Within r2SCAN ΔSCF on r2SCAN+rVV10 geometries, a surface Ru atom (bonded to 4 H and 9 Ru, and to Si of the adsorbate; 0.3 Å above the adsorbate-free surface's top heavy atom; one of 2 alike) beside intact adsorbed SiH3(NMe2) on Ru(0001) surface with a monolayer of hydrogen adsorbed at fcc hollow sites (surface coverage 0.99 nm⁻²) (remark: its lab check passed, but had no case like this) is found to have a binding energy of the Ru 3d5/2 photoemission line (zero at the Fermi level, calibrated using one measured line) of 279.98 eV, an E_B(Ru 3d5/2) − E_B(substrate Ru 3d5/2) of -0.01 eV, an initial-state contribution to the Ru 3d5/2 core-level shift relative to the substrate peak of -0.15 eV and a final-state (screening) contribution to the Ru 3d5/2 binding energy shift from the substrate line of 0.14 eV.